Simulation summary

Sc8As3PS3 in R-3m by DFT-r2SCAN -> Vzz(S) 0.94 ×10²¹ V/m², asymmetry parameter of the electric field gradient at S 0.09, magnitude of the S quadrupole coupling constant 1.58 MHz, highest ν_NQR(S) 0.791 MHz
Sc2Ir2Zn in Immm by DFT-r2SCAN -> dNN(Ir–Zn) 2.54 Å, dNN(Sc–Ir) 2.73 Å
CaPd2Sn2 in P4/nmm by DFT-r2SCAN -> optical reflectivity R at 450 nm 46 %, optical reflectivity R at 550 nm 67 %, optical reflectivity R at 633 nm 74 %, optical reflectivity R at 650 nm 74 %
Au2Sn in I4/mmm by DFT-r2SCAN -> C11 100 GPa, C12 77.2 GPa, C13 88.7 GPa, C33 217 GPa, C44 20.1 GPa, C66 17.7 GPa